* C<sub>2</sub>H<sub>10</sub>Cl<sub>2</sub>N<sub>2</sub>Pt (P4/mnc): r2SCAN+rVV10 heat of formation -0.39 eV per atom
* Nb15Ru (Pm-3m): r²SCAN heat of formation -0.07 eV per atom
* Al<sub>4</sub>CrFe<sub>5</sub> (P4/mmm): r²SCAN heat of formation -0.09 eV per atom
* Cs<sub>2</sub>NpSc<sub>2</sub>Te<sub>6</sub> (C2/m): r2SCAN+rVV10 heat of formation -1.39 eV per atom
* Ni<sub>3</sub>Pt<sub>4</sub>Ru<sub>2</sub> (C2/m): r²SCAN heat of formation 0.00 eV per atom
* GaO<sub>3</sub>V (P2<sub>1</sub>/m): r2SCAN+U heat of formation -2.24 eV per atom
* Ba4AmIr3O12 (C2/m): r²SCAN heat of formation -2.17 eV per atom
* FeRhTi<sub>2</sub> (P4/mmm): r²SCAN heat of formation -0.52 eV per atom
* Pb<sub>3</sub>Pu (Pm-3m): r²SCAN heat of formation -0.35 eV per atom
* BiBr<sub>6</sub>Cs<sub>2</sub>In (P2<sub>1</sub>/c): r2SCAN+rVV10 heat of formation -1.34 eV per atom
* KNpS<sub>3</sub> (Pm-3m): r2SCAN+rVV10 heat of formation -1.46 eV per atom
* C<sub>10</sub>H<sub>12</sub>F<sub>6</sub>NO<sub>2</sub>P (P-1): r2SCAN+rVV10 heat of formation -0.85 eV per atom
* La<sub>5</sub>RhTe<sub>4</sub> (I4/mmm): r2SCAN+rVV10 heat of formation -1.59 eV per atom
* GaNiPt (C2/m): r²SCAN heat of formation -0.48 eV per atom
* AsO<sub>12</sub>Sc<sub>6</sub> (R-3): r²SCAN heat of formation -3.26 eV per atom
* Cd<sub>3</sub>LiPS<sub>6</sub> (Cc): r²SCAN heat of formation -0.78 eV per atom
* La2NiZnC (P4/mmm): r²SCAN heat of formation -0.28 eV per atom
* Mg5CuAu4 (P4/mmm): r²SCAN heat of formation -0.50 eV per atom
* Al<sub>4</sub>La<sub>3</sub>Pd<sub>2</sub> (C2/m): r²SCAN heat of formation -0.65 eV per atom
* CaIr4P3 (P4/mmm): r²SCAN heat of formation -0.75 eV per atom
* IrLa<sub>4</sub>S<sub>2</sub>Te (P2/m): r2SCAN+rVV10 heat of formation -1.80 eV per atom
* FeO<sub>3</sub>Ti (P1): r2SCAN+U heat of formation -2.59 eV per atom; vs experiment: FeO3Ti (R-3): formation enthalpy -295.55 kcal/mol, or -2.5633 eV/atom (298 K)
* Ga<sub>4</sub>SrY (I-4m2): r²SCAN heat of formation -0.62 eV per atom
* IPSi (Pca2<sub>1</sub>): r2SCAN+rVV10 heat of formation -0.25 eV per atom
* AsNpTe (P2<sub>1</sub>/m): r2SCAN+rVV10 heat of formation -1.14 eV per atom
* NTm (Fm-3m): r²SCAN heat of formation -2.13 eV per atom; vs experiment: formation enthalpy -334 kJ/mol (rock salt)
* IrSe<sub>6</sub>Ti<sub>3</sub> (R-3): r²SCAN heat of formation -1.08 eV per atom
* C12H12BrNO5 (P21): r2SCAN+rVV10 heat of formation -0.23 eV per atom
* C<sub>10</sub>H<sub>9</sub>ClN<sub>4</sub>OS (P-1): r2SCAN+rVV10 heat of formation -0.06 eV per atom
* La<sub>2</sub>O<sub>6</sub>ScY (P2<sub>1</sub>/c): r²SCAN heat of formation -3.78 eV per atom
* Li<sub>4</sub>Sm<sub>3</sub>TbTe<sub>8</sub> (R-3m): r2SCAN+rVV10 heat of formation -1.53 eV per atom
* F<sub>6</sub>FeSnTl<sub>2</sub> (Pmmn): r2SCAN+U heat of formation -2.22 eV per atom